First-principles data

## CsK$_{2}$I$_{3}$ (P$\bar{3}$m1, No. 164)
r2SCAN meta-GGA results
average volume per atom: 49 Å³/atom

## NbRuSi (P-6m2), +1% biaxial strain in the (10-10) plane
MS1 results
average volume per atom: 15 Å³/atom